DFT results

When an O atom (bonded to O, and to Si of the surface) of intact adsorbed O3 on dehydrated amorphous SiO2 with strained, exposed Si sites and 1.4 free OH/nm² (coverage = 0.69/nm2) is calculated with r²SCAN on r²SCAN+rVV10 geometries (remark: one small patch, and a learned potential made the glass; the surface is metastable, as it has a lower form), the Bader charge of O (ground state) is -0.66 e.
We ran r²SCAN on r²SCAN+rVV10 geometries on an O atom (bonded to 3 Cu of the surface) of the adsorbed product of the step OH* → O* + H* (earlier: OH is adsorbed alone) on Cu(111) (clean surface) (coverage = 1.14/nm2) (remark: the product may have lower forms) and found that its Bader charge of O (ground state) is -0.97 e, its Bader charge of O (with the core hole, counting its charge) is -0.72 e and its adsorbate's gain of Bader electrons with the core hole (which overstates the charge transfer) is 0.76.
When C on O's site next to Mg on Zr's site in monoclinic ZrO2 (P21/c) (charge -2, on the O site with 3 Zr at 2.05 to 2.16 Å) is calculated with r²SCAN, the Bader charge of O (one atom 2.1 Å from the defect's centre) is -1.41 e, the Bader charge of Zr (one atom 2.2 Å from the defect's centre) is 2.52 e, the Bader charge of O (one atom 2.2 Å from the defect's centre) is -1.34 e, the Bader charge of Zr (one atom 2.3 Å from the defect's centre) is 2.44 e, the Bader charge of O (one atom 2.5 Å from the defect's centre) is -1.35 e and the Bader charge of O (one atom 2.7 Å from the defect's centre) is -1.35 e.
We ran r²SCAN on the complex formed by Al-site C and O-site Cl in α-aluminium oxide (R-3c, #167) (charge 0, atom: O with 1 C at 1.39 Å and 2 Al at 1.88 to 2.15 Å, 1.4 Å from the defect) and found that its Bader charge of O (ground state) is -1.43 e and its change in the Bader charge of O (from the perfect crystal) is 0.24 e.
We ran r²SCAN on Al on In's site next to Hf on In's site in bixbyite In2O3 (Ia-3) (charge +1, on the In site with 6 O at 2.18 Å and the In site with 6 O at 2.13 to 2.23 Å) and found that its Bader charge of O (one atom 3.0 Å from the defect's centre, the lower in value of 2 sorts there) is -1.38 e, its Bader charge of O (one atom 3.0 Å from the defect's centre, the higher in value of 2 sorts there) is -1.32 e, its Bader charge of O (one atom 3.6 Å from the defect's centre) is -1.28 e, its Bader charge of O (mean over 2 atoms 3.7 Å from the defect's centre) is -1.29 e, its Bader charge of In (one atom 3.8 Å from the defect's centre) is 1.92 e and its Bader charge of O (one atom 3.8 Å from the defect's centre, the lower in value of 2 sorts there) is -1.38 e.
When an O atom (bonded to C; O-C 1.14 Å) of intact adsorbed Mo(CO)6 on adsorbate-free hexagonal La2O3(0001) (coverage = 0.83/nm2) is calculated with r²SCAN on r²SCAN+rVV10 geometries (remark: a bond of the surface opens; a little less sure, as it converged slowly), the Bader charge of O (with the core hole, counting its charge) is -0.68 e and the adsorbate's gain of Bader electrons with the core hole (which overstates the charge transfer) is 0.15.
When an O atom (in C6H5CoO; bonded to C, and to 3 Ti of the surface) of the adsorbed product of the step CoCp(CO)2 → Co(C5H5)(CO)* + CO* on Ti(0001) (clean surface) (coverage = 0.84/nm2) is calculated with r²SCAN on r²SCAN+rVV10 geometries (remark: the product may have lower forms), the Bader charge of O (ground state) is -1.25 e, the Bader charge of O (with the core hole, counting its charge) is -0.79 e and the adsorbate's gain of Bader electrons with the core hole (which overstates the charge transfer) is 0.70.
When an O atom (bonded to C, and to Hf of the surface) of intact adsorbed CO on clean monoclinic HfO2(001) surface (coverage = 0.95/nm2) is calculated with r²SCAN on r²SCAN+rVV10 geometries (remark: the surface is metastable, as it has a lower form; a bond of the surface opens), the Bader charge of O (ground state) is -1.27 e, the Bader charge of O (with the core hole, counting its charge) is -0.73 e and the adsorbate's gain of Bader electrons with the core hole (which overstates the charge transfer) is 0.44.
When an O atom (in CHO2; bonded to C, and to Ga of the surface; one of 2 alike) of the adsorbed product of the step OH* + HCOOH → O2CH* + H2O on (010) β-Ga2O3 hydroxylated to 5.8 bridging and 5.8 terminal OH/nm² (coverage = 0.73/nm2) is calculated with r²SCAN on r²SCAN+rVV10 geometries (remark: the product may have lower forms), the Bader charge of O (ground state) is -1.21 e, the Bader charge of O (with the core hole, counting its charge) is -0.69 e, the adsorbate's gain of Bader electrons with the core hole (which overstates the charge transfer) is 0.19 and the range of the initial-state O 1s shifts over the like atoms (highest less lowest) is 0.14 eV.
When a surface O atom (bonded to Zn and Ga, and to Zr of the adsorbate; 0.5 Å below the adsorbate-free surface's top heavy atom) beside reacted Zr(NEtMe)4 (turned into C12H33N4Zr (with H from the slab, on Ga and O)) on am-InGaZnO4 with a surface OH concentration of 6.9 per nm² (coverage = 0.43/nm2) is calculated with r²SCAN on r²SCAN+rVV10 geometries (remark: one small patch, and a learned potential made the glass; the surface is metastable, as it has a lower form; other products may be lower), the Bader charge of O (ground state) is -1.30 e and the Bader charge of O (with the core hole, counting its charge) is -0.80 e.
When the complex formed by Y-site Al and Y-site Al in C-type yttrium(III) oxide (charge 0, on the Y site with 6 O at 2.25 to 2.33 Å and the Y site with 6 O at 2.28 Å, atom: O with 1 Al at 1.86 Å and 2 Y at 2.21 to 2.26 Å, 1.9 Å from the defect) is calculated with r²SCAN, the Bader charge of O (ground state) is -1.52 e and the change in the Bader charge of O (from the perfect crystal) is -0.05 e.
When an O atom (bonded to C, and to Zn of the surface; accepting an H bond from O) of intact adsorbed acetylacetone (enol) on bare zinc-blende ZnS(110) (coverage = 0.82/nm2) is calculated with r²SCAN on r²SCAN+rVV10 geometries, the Bader charge of O (ground state) is -1.22 e.
When a surface O atom (bonded to H and Zn; accepting an H bond from O; 0.7 Å above the adsorbate-free surface's top heavy atom) beside intact adsorbed H2S on hydroxylated wurtzite ZnO(0001), with 5.6 bridging OH per nm² (coverage 0.92 per nm²) is calculated with r²SCAN on r²SCAN+rVV10 geometries (remark: the slab has an unscreened polarization field; at best metastable, as a reacted form is lower; a bond of the surface opens), the Bader charge of O (ground state) is -1.26 e and the Bader charge of O (with the core hole, counting its charge) is -0.80 e.
We ran r²SCAN on an O atom (bonded to 3 Hf at 1.97 to 2.78 Å; 3.0 Å from the defect's centre; 4.5 Å into the monoclinic HfO2(010) from the electrode's outer plane) at interstitial O (4.1 Å into the monoclinic HfO2(010) from the electrode's outer plane) in a stack of monoclinic HfO2(010) sandwiched between TiN(001) electrodes (remark: one small model of the interface; the stack has a lower, rebuilt form; includes a wider rearrangement of the stack; atoms move off their sites) and found that its Bader charge of O (ground state) is -1.32 e and its gain of electrons on the atom with a core hole (in the bands within about 1 eV of the Fermi level) is 0.00.
When the complex formed by O-site F and an O monovacancy in zircon (ZrSiO4) (charge +1, atom: O with 1 Si at 1.65 Å and 2 Zr at 2.14 to 2.25 Å, 2.4 Å from the defect) is calculated with r²SCAN, the Bader charge of O (ground state) is -1.49 e and the change in the Bader charge of O (from the perfect crystal) is -0.01 e.
We ran r²SCAN on an O atom (bonded to 2 Hf at 2.13 Å and 2 Zr at 2.17 to 2.39 Å; 2.7 Å from the defect's centre; 3.8 Å into the orthorhombic Hf0.5Zr0.5O2 from the electrode's outer plane that the polarization points away from) at an O vacancy (1.4 Å outside the electrode's outer plane that the polarization points away from) in a stack of orthorhombic Hf0.5Zr0.5O2 sandwiched between two TiN(111) electrodes (remark: one small model of the interface; the stack's own moments are left out) and found that its Bader charge of O (ground state) is -1.39 e.